{"formula": "gas-phase reaction MnCp(CO)2(PEt3) → MnCp(CO)2 + PEt3", "xc": "PBE0-D3(BJ)", "interatomic distance from manganese to the phosphorus atom of the leaving ligand in the reactant [Å]": 2.199, "sum of Wiberg-Mayer bond orders to the leaving ligand": 0.64, "relaxed force constant (1/compliance constant) of the scissile bond [N/m]": 189, "Σq_Bader over the atoms of the leaving ligand, reactant state [e]": 0.22, "De to unrelaxed fragments [kJ/mol]": 258}